We ran WC on RhPt2Cu4Ni (space group I4/mmm) (-0.5% biaxial strain in the (001) plane) and found that its computed electronic band gap is 0.00 eV.
We ran hybrid DFT (HSE06) on LaAlTiO5 (space group C2/c, no. 15) ((001)-plane biaxial strain: +1.5%) and found that its cell length a is 6.949 angstrom, its b-axis length is 9.075 angstrom, its unit-cell edge length c is 7.101 angstrom, its density ρ is 4.779 g/cm³, its avg. NN distance r_NN is 1.880 angstrom and its distance from lanthanum to the closest atom in its first coordination shell is 2.318 angstrom.
We ran hybrid DFT (HSE06) on Sn2FeTe2F2 (space group P-4m2, no. 115) (remark: doubtful: the cell isn't fully relaxed) and found that its magnetization M is 0.00 μB/atom.
We ran DFT (LDA) on C16H8N2 (space group P-1, no. 2) and found that its conduction-band effective mass is 2.27 m0.
We ran PET-OMat-S+D3(BJ) (machine-learned potential) on Bi5SbS4Te5 (space group P3m1, no. 156) ((0001)-plane biaxial strain: -1%) and found that its strain-induced change in total energy is 1.072 meV/atom and its average in-plane stress (σ_xx + σ_yy)/2 (tensile > 0) is -0.562 GPa.
When Rb2CdGeSe4 (space group I-4) (+3% shear strain between [100] and [001]) is calculated with DFT (PBEsol), the conduction-band effective mass is 0.27 m0.
We ran hybrid DFT (HSE06) on CaLiGa3 (space group I-4m2, no. 119) (fixed CaZnGa3 cell) and found that its mean density of states in a window of roughly ±0.2 eV centred on E_F is 0.328 states/eV per atom, its Hill shear modulus is 33.37 GPa, its polycrystalline Young's modulus (Hill) is 82.35 GPa, its elastic stiffness c11 is 99.90 GPa, its elastic stiffness c12 is 14.73 GPa and its elastic stiffness c13 is 35.76 GPa.
When MgCd3SeTe3 (space group R3m, no. 160) is calculated with SG4, the formation enthalpy is -0.50 eV/atom.
We ran hybrid DFT (HSE06) on Zr3GeO8 (space group I-42m, no. 121) (+3.6% shear, axes [001] and [110]) and found that its avg. NN distance r_NN is 1.935 angstrom, its distance from germanium to the closest atom in its first coordination shell is 1.769 angstrom and its longest Ge–X distance (X = first-shell neighbor) is 1.772 angstrom.
When MgSiB4 (space group Pmmm) is calculated with DFT (PBEsol), the mean density of states in a window of roughly ±0.4 eV centred on E_F is 0.170 states/eV per atom and the energy per atom referenced to the P6/mmm atomic arrangement is 1.898 meV/atom.
When Cd2HgMgTe4 (space group Cm) is calculated with DFT (r2SCAN), the computed E_g^dir is 0.952 eV.
When HgInTeI (space group P3m1, no. 156) ((0001)-plane biaxial strain: -1.6%) is calculated with DFT (LDA), the computed electronic band gap is 0.72 eV.